| compound | space group | case | method | remark | result | experiment |
|---|---|---|---|---|---|---|
| Sc3Sb5Te12 | - | sheet | r²SCAN+rVV10 | doubtful | ionisation energy 5.27 eV | - |
| Bi2O2Se(1 0 1) slab | I4/mmm, #139 | 7.5 Å slab | PBE | - | ionisation energy 4.75 eV | Bi2O2Se (I4/mmm): ionisation energy 5.1 eV (n-type, valence band level) |
| PdAu | Pm-3m | - | EAM (force field) | - | ΔE_mix vs. Im-3m Au and Im-3m Pd -40.52 meV/atom | - |
| AlIn2PAs2(0 1 0) slab | Cm, #8 | 4.2 Å slab | r2SCAN | - | conduction band minimum below the vacuum level 3.53 eV | - |
| MoWTe3S | - | isolated sheet | optB88-vdW | doubtful | work function φ 4.44 eV | - |
| VNb3N4(11-20) slab | P-6m2, #187 | 5.8 Å slab | PBEsol | - | density of states within about 0.2 eV of the Fermi energy 0.719 states/eV per atom | - |
| SbNbSe4 | P2/m | sheet, 1 layer | PBE+D3(BJ) | - | density of states within about 0.2 eV of the Fermi energy 0.206 states/eV per atom | - |
| InAlAsBi | Pmm2, #25 | - | PBEsol | - | lattice parameter a 4.336 Å; unit-cell parameter b 4.410 Å; unit-cell edge length c 6.235 Å; density 5.929 g/cm³; ⟨d_NN⟩ 2.611 Å; average distance from As to its 4 nearest neighbors 2.600 Å | - |
| CaSO4 | F-43m, #216 | neutral vacancy on the sulfur sublattice (VS), calculated in a cell of 24 atoms | PBE | - | mean outward NN displacement Δr around the defect -0.224 Å; maximum host-atom displacement Δr_max 0.315 Å | - |
| AlYO3 | R32, #155 | - | PBE | - | calculated widest DOS gap near the Fermi level E_F 4.184 eV; calculated energy of the lowest unoccupied state relative to the highest occupied state 4.184 eV | - |
| GaTi2C MAX phase | P6_3/mmc, #194 | neutral vacancy on the carbon sublattice (VC), calculated in a cell of 32 atoms | PBEsol | - | density of states within about 0.4 eV of the Fermi energy 0.471 states/eV per atom | - |
| dhcp Al | - | boron on a lattice site (BAl) (site 2 of 2), on 1 of 36 sublattice sites | PBE | - | density of states within about 0.4 eV of the Fermi energy 0.400 states/eV per atom | - |